Calculated properties

formula	space group	case	functional	remark	result
hafnium niobium oxide (HfNb₄O₈)	P6₃/mmc	-	DFT-r2SCAN	-	net spin moment 0.00 μB per atom
Mg-Cr-Pt compound MgCrPt₂	P4/mmm	(111) surface	DFT-r2SCAN	on (111), C next to Pt, O to Cr and Mg	r²SCAN barrier height ΔE‡ for dissociating adsorbed CO₂ 0.50 eV